Simulation summary

crystal	system	functional	result
the second transition state in the aqueous cleavage of the Ge-Ge bond of Ge(OH)-Ge at a corner of a ten-atom cage cut from germanium and capped with H, as on a (111) face (a cluster model of germanium) by F⁻	3 further explicit waters, etchant at 1 mol/L, direct path with no adduct; at this point: H transfer	B3LYP-D4/C-PCM	Ge-Ge distance (bond to the leaving group) 4.099 Å; magnitude of the imaginary frequency 1417 cm-1
first intermediate in the aqueous cleavage of the Ge-Ge bond of Ge(OH)3-GeH3 (a cluster model of germanium) by F⁻ with NH4⁺	3 further explicit waters, etchant at 1 mol/L, its parts already together, associative path; at this point: adduct	B3LYP-D4/C-PCM	Ge-Ge distance (bond to the leaving group) 2.436 Å; Ge-F distance (new bond) 2.001 Å; angle between the new bond and the bond to the leaving group 87 degrees
second intermediate in the aqueous cleavage of the Ge-Ge bond of GeH2(OH)-GeH3 (a cluster model of germanium) by water (helped by NH3)	3 further explicit waters, etchant at 1 mol/L, associative path; at this point: with the bond broken and a new group on the center	B3LYP-D4/C-PCM	Ge-Ge distance (bond to the leaving group) 4.353 Å